[rev-vdW-DF2] scission of AlH₂* into AlH* and H* on γ-TiAl(110) terminated by Al (remark: this method missed its lab check; no saddle was found on the path): E_max(proposed path) − E(adsorbed reactant) = 0.02 eV
[r2SCAN+rVV10//rev-vdW-DF2] HfSi(210) surface reaction SiBrCl* → SiBr* + Cl* (Si-terminated slab, cell edges b < c < a) (remark: the same calculation in rev-vdW-DF2 missed its lab check): ETS − EIS, with the adsorbed reactant as initial state = 0.18 eV